First-principles data

Q: What does ωB97X-D3(BJ) give for gaseous SiCl2(OMe2)⁻ (doublet, in loosely held pieces, anion of: dichloro(dimethyl ether)silicon)?
A: The minimum interatomic separation between Si and Cl is 2.212 Å and the d(Si–O) is 4.797 Å.

Q: What does PBE0-D3(BJ) give for gaseous SiCl3(NHMe)?
A: The shortest Si-Cl distance, centre to ligand is 2.032 Å, the longest center-to-ligand Si-Cl distance is 2.045 Å, the interatomic distance between the central silicon atom and the nitrogen atom of the ligand is 1.680 Å, the intrinsic atomic orbital (IAO) charge of the central Si atom is 1.25 e and the atoms-in-molecules (AIM) charge of the central Si atom is 3.02 e.

Task: estimate the PBE0-D3(BJ) result for gaseous SiCl3(NEtMe).
Answer: shortest Si-Cl distance, centre to ligand 2.034 Å, longest center-to-ligand Si-Cl distance 2.049 Å, interatomic distance between the central silicon atom and the nitrogen atom of the ligand 1.684 Å, intrinsic atomic orbital (IAO) charge of the central Si atom 1.23 e and atoms-in-molecules (AIM) charge of the central Si atom 3.01 e

Q: What does ωB97X-D3(BJ) give for gaseous SiCl3(OCH2CF3) (name: trichloro(2,2,2-trifluoroethoxy)silane)?
A: The shortest center-to-ligand Si-Cl distance is 2.008 Å, the longest center-to-ligand Si–Cl distance is 2.026 Å, the d(Si–O) is 1.618 Å, the θ_min(Cl–Si–Cl) is 108 °, the maximum Cl–Si–Cl valence angle is 111 ° and the narrowest Cl–Si–O angle is 108 °.

Task: estimate the ωB97X-D3(BJ) result for gaseous SiCl2(OMe) (name: dichloro(methoxo)silicon).
Answer: shortest center-to-ligand Si-Cl distance 2.043 Å, longest center-to-ligand Si–Cl distance 2.060 Å, d(Si–O) 1.626 Å, Cl–Si–Cl angle 110 °, narrowest Cl–Si–O angle 107 ° and widest angle at silicon between Si–Cl and Si–O bonds 110 °

Q: What does ωB97X-D3(BJ) give for gaseous SiCl3(OH) (name: trichloro(hydroxy)silane)?
A: The shortest center-to-ligand Si-Cl distance is 2.014 Å, the longest center-to-ligand Si–Cl distance is 2.028 Å, the d(Si–O) is 1.619 Å, the θ_min(Cl–Si–Cl) is 108 °, the maximum Cl–Si–Cl valence angle is 110 ° and the narrowest Cl–Si–O angle is 107 °.

Q: What does ωB97X-D3(BJ) give for gaseous SiCl3(NHMe)⁻ (doublet, anion of: trichloro(methylamino)silane)?
A: The shortest center-to-ligand Si-Cl distance is 2.146 Å, the longest center-to-ligand Si–Cl distance is 2.297 Å, the d(Si–N) is 1.733 Å, the θ_min(Cl–Si–Cl) is 97 °, the maximum Cl–Si–Cl valence angle is 159 ° and the narrowest Cl–Si–N angle is 92 °.

Q: What does PBE0-D3(BJ) give for gaseous SiCl3(OiPr)?
A: The shortest Si-Cl distance, centre to ligand is 2.019 Å, the longest center-to-ligand Si-Cl distance is 2.036 Å, the interatomic distance between the central silicon atom and the oxygen atom of the ligand is 1.604 Å, the intrinsic atomic orbital (IAO) charge of the central Si atom is 1.32 e and the atoms-in-molecules (AIM) charge of the central Si atom is 3.06 e.